First-principles data

| compound | case | method | remark | barrier along the proposed path, relative to the separately adsorbed reactants [eV] |
|---|---|---|---|---|
| NH₃* + O* → NH₂* + OH* on Ru(0001) (7.9 O/nm² precoverage) | cell cross-section 1.02 nm^2 | rev-vdW-DF2 | this method missed its lab check on clean surfaces' barriers; a lower minimum lies just before the saddle; no saddle was found on the path | 1.16 |